{"formula": "SrCu2O2", "sg": "I41/amd", "case": "P substituting for O, 1 in 20", "xc": "PBEsol", "ΔE_sub [eV]": 3.73}
{"formula": "Ga6PAs5", "sg": "#6", "case": "zinc substituting for gallium (site 3 of 6), sublattice concentration 1/12", "xc": "r2SCAN", "remark": "doubtful", "ΔE_sub [eV]": 0.77}
{"formula": "SrMg2N2", "sg": "P4mm", "case": "Si substituting for N (site 2 of 2), 1 in 16", "xc": "PBEsol", "ΔE_sub [eV]": 2.27}
{"formula": "Ta7NbC4", "sg": "P3m1", "case": "Ge substituting for C (site 4 of 4), 1 in 16", "xc": "PBEsol", "remark": "doubtful", "ΔE_sub [eV]": 4.98}
{"formula": "PbFAt", "case": "Sb substituting for Pb in a sheet, 1 in 8", "xc": "r2SCAN", "ΔE_sub [eV]": 2.20}
{"formula": "Ta2Ni2GeSi", "sg": "#26", "case": "gallium substituting for silicon, sublattice concentration 1/4", "xc": "PBEsol", "ΔE_sub [eV]": 1.15}
{"formula": "InAu2Sb", "sg": "#6", "case": "cadmium substituting for indium, sublattice concentration 1/8", "xc": "PET-OMat-S (machine-learned potential)", "ΔE_sub [eV]": 0.16}
{"formula": "FePt6Cu", "sg": "P4/mmm", "case": "Co substituting for Fe, 1 in 4", "xc": "SevenNet-0 (machine-learned potential)", "ΔE_sub [eV]": 0.69}
{"formula": "HfMoN", "sg": "#156", "case": "carbon substituting for nitrogen, sublattice concentration 1/9", "xc": "SCAN+rVV10", "remark": "doubtful: it includes the strain energy of another functional's geometry", "ΔE_sub [eV]": 0.96}
{"formula": "eulytine (bismuth orthosilicate)", "case": "beryllium substituting for silicon, sublattice concentration 1/6", "xc": "N12", "remark": "doubtful: it includes the strain energy of another functional's geometry", "ΔE_sub [eV]": 5.93}
{"formula": "Zr3Mo3N4", "sg": "#155", "case": "tantalum substituting for zirconium, sublattice concentration 1/12", "xc": "MACE-MPA-0 (machine-learned potential)", "ΔE_sub [eV]": 0.77}
{"formula": "Be3ZnTe4", "sg": "#215", "case": "arsenic substituting for tellurium, sublattice concentration 1/32", "xc": "HSE06", "ΔE_sub [eV]": 1.52}